DFT results

Compound	Case	Method	Remark	Result
amorphous SiO2 with 4.1 OH/nm²	reaction O-H* + Ru(tmm)(CO)3 → O-Ru(CO)3(tmm·H)* (Ru(tmm)(CO)3 = tricarbonyl(trimethylenemethane)ruthenium) at a full inhibitor layer of phenol (bound by phenol + OH* → C6H5O* + H2O; 4.1 per nm²), less one molecule per cell,, surface cell area 1.45 nm²	HSE06-D3(BJ)//r2SCAN+rVV10	not checked against measurements; one patch of a glass that a learned potential made; the slab has a lower form	ΔEr for forming the adsorbed products from the non-interacting reactants 1.43 eV
(-111) facet of monoclinic HfO2 bearing 2.3 terminal and 2.3 bridging hydroxyl (OH) groups per square nanometer	reaction [C6H6N]* + HfCl4 → Cl* + [C6H6N]HfCl3 at a full inhibitor layer of aniline (bound by aniline + OH* → C6H6N* + H2O; 4.6 per nm²), 1.31 nm² periodic slab, gas held at 10 Pa	transition-state theory on HSE06-D3(BJ)//r2SCAN+rVV10	not checked against measurements; with estimated vibrations	base-10 logarithm of the product desorption rate constant in s⁻¹ at 250 °C 12.6
Ru(0001) + (2×2)-O_hcp at θ = 1/4	reaction [C6H6N]* + MoCl5 → Cl* + [C6H6N]MoCl4* at a full inhibitor layer of aniline (bound by aniline → C6H6N* + ½ H2; 4.0 per nm²), 1.76 nm² periodic slab, gas held at 10 Pa	transition-state theory on r2SCAN+rVV10	not checked against measurements; an unconfirmed saddle; each molecule is taken to wait as the bound ion; the adsorbed precursor is ionized, so this holds only at about one per cell; with estimated vibrations	log10 of the pre-exponential factor for the reaction from the adsorbed state in s⁻¹ at 400 °C 12.0; lg(k/s⁻¹) for the reaction starting from the adsorbed state, 400 °C -5.3
pristine cubic TaN(100), distorted	reaction Ru(EtCp)2 → C14H17Ru* + H* (by C-H scission, with the H going to the surface's N; Ru(EtCp)2 = bis(ethylcyclopentadienyl)ruthenium), surface cell area 1.54 nm²	optB88-vdW//r2SCAN+rVV10	r2SCAN+rVV10 missed its lab check on barriers; a structure isn't fully relaxed; its electronic state is in doubt; the ideal slab's distortion is peculiar to this cell	activation barrier from the adsorbed state 1.39 eV; ETS − E(separated reactants) 0.30 eV
clean TiN(100)	reaction LaCp3 → C15H14La* + H* (by C-H scission, on the surface's metal atoms; LaCp3 = tris(cyclopentadienyl)lanthanum), surface cell area 1.16 nm²	r2SCAN+rVV10	-	Bader charge on the reacting C atom in the transition state -0.40 e; Bader charge on the reacting H atom in the transition state -0.30 e
amorphous Al2O3 with 7.2 OH/nm²	reaction O-H* + Mo(NtBu)2(NMe2)2 → O-Mo(NtBu)2(NMe2)* + HNMe2 (Mo(NtBu)2(NMe2)2 = bis(tert-butylimido)bis(dimethylamido)molybdenum) at a full inhibitor layer of ethanol (bound by EtOH + OH* → C2H5O* + H2O; 5.4 per nm²), less one molecule per cell,, 1.11 nm² periodic slab, gas held at 10 Pa	transition-state theory on rev-vdW-DF2//r2SCAN+rVV10	not checked against measurements; crowded by its periodic images; from a constrained structure, not a true saddle; one patch of a glass that a learned potential made; the slab has a lower form; the top may be a constrained point on the way into the layer; with estimated vibrations	log₁₀ of the net reaction rate per surface site (s⁻¹) at 150 °C, side reactions ignored -23.2; log₁₀ of the net reaction rate per surface site (s⁻¹) at 250 °C, side reactions ignored -19.8; log₁₀ of the net reaction rate per surface site (s⁻¹) at 350 °C, side reactions ignored -17.6
clean NiAl(110)	reaction Hf(OtBu)4 → C16H35HfO4* + H* (by C-H scission; Hf(OtBu)4 = tetrakis(tert-butoxo)hafnium), surface cell area 0.92 nm²	RPBE//r2SCAN+rVV10	not checked against measurements	ΔEr for forming the adsorbed products from the non-interacting reactants 3.43 eV
Si0.5Ge0.5(100)-(2×1), with one H on each dimer atom	reaction Ge-H* + SiCl4 → Ge-Cl* + SiHCl3, 1.22 nm² cell, gas at 10 Pa	transition-state theory on r2SCAN+rVV10	this method missed its lab check on sticking probabilities; one random arrangement of the alloy	Arrhenius Ea of the reaction from the adsorbed state at 250 °C 1.55 eV; log10 of the pre-exponential factor for the reaction from the adsorbed state in s⁻¹ at 250 °C 12.2; lg(k/s⁻¹) for the reaction starting from the adsorbed state, 250 °C -2.8; log10 of the reverse rate constant in s⁻¹ at 250 °C -2.2; log10 of the reaction probability at 250 °C -16.4